DFT results

## Cd2HgS2Se in Cmc21, (100)-oriented surface, d_slab = 18.9 Å
DFT (r2SCAN) results
electron affinity: 4.7 eV

## RbLiCl2 in P4/nmm, (100) surface, 9.4 Å film
r2SCAN+rVV10 results
electron affinity: 1.1 eV

## WZ AlAs, (11-20)-oriented surface, d_slab = 10.0 Å
HSE06@PBE results
electron affinity: 3.6 eV
experimental value: AlAs (zincblende, F-43m): electron affinity = 3.51 eV (298 K)

## GeTe2 in C2/c, (001)-oriented surface, d_slab = 20.1 Å
hybrid DFT (HSE06) results
remark: doubtful: this k-mesh is coarse for a metal
electron affinity: 4.9 eV

## NaP, slab model of the (001) surface, ~10 Å thick, outermost Na replaced by K
HSEsol results
electron affinity: 0.8 eV

## CoTeI in C2/m, two-dimensional crystal, 1 ML
TM results
electron affinity: 4.1 eV

## SrTa2O6 in P-31m, (11-20)-oriented surface, d_slab = 5.3 Å
r2SCAN+D3(BJ)-ATM results
electron affinity: 2.0 eV

## TiS2I2, two-dimensional crystal
r2SCAN+D3(BJ) results
electron affinity: 5.1 eV

## CaAg2S2 in P-3m1, (11-20)-oriented surface, d_slab = 8.3 Å
hybrid DFT (HSE06) results
electron affinity: 3.3 eV

## UO2F2 in R-3m, two-dimensional crystal, number of layers: 4
rVV10 results
electron affinity: 6.8 eV

## K2SCl4Br2 in I4/m, (101)-oriented surface, d_slab = 11.3 Å
MS1 results
electron affinity: 4.0 eV

## MgZrTiO5 in C2/m, (100)-oriented surface, d_slab = 10.0 Å
DFT (r2SCAN) results
electron affinity: 4.3 eV

## SrBe2N2 in I4/mcm, (100) surface, 5.6 Å film
hybrid DFT (HSE06) results
electron affinity: 2.4 eV

## Rb2NaAs in P63/mmc, (10-10)-oriented surface, d_slab = 9.3 Å
DFT (r2SCAN) results
electron affinity: 2.1 eV

## At2Br, I-for-Br substitution (I_{Br}) in a sheet, 1 in every 12 substituted
optB88-vdW results
remark: doubtful
electron affinity: 5.3 eV

## AcFBrI in R3m, two-dimensional crystal, number of layers: 2
r2SCAN+D3(BJ)+SOC results
remark: doubtful
electron affinity: 2.8 eV

## VOF3 in Cmc21, two-dimensional crystal, number of layers: 2
r2SCAN+D3(BJ) results
electron affinity: 6.8 eV

## ZrS2Br2, Sb-for-S substitution (Sb_{S}) (site 1 of 2) in a sheet, 25% Sb doping
WC results
remark: doubtful
electron affinity: 5.2 eV

## Ca4BiTe2I in I4/mmm, (100)-oriented surface, d_slab = 6.3 Å
DFT (LDA) results
electron affinity: 3.2 eV

## K2HgCl4 in C2/m, (010)-oriented surface, d_slab = 8.3 Å
hybrid DFT (HSE06) results
electron affinity: 2.9 eV

## Cs2Cu2SSe in Amm2, (010)-oriented surface, d_slab = 8.0 Å
DFT-PBEsol results
electron affinity: 2.5 eV

## MgSO4 in I41/amd, (100)-oriented surface, d_slab = 9.9 Å
DFT-PBEsol results
electron affinity: 2.5 eV

## Rb4SSe in R-3m, (11-20)-oriented surface, d_slab = 8.3 Å
PBEsol+D3 results
electron affinity: 2.0 eV

## Cd2HgTe3 in Cc, (010)-oriented surface, d_slab = 20.7 Å
mBEEF results
electron affinity: 4.6 eV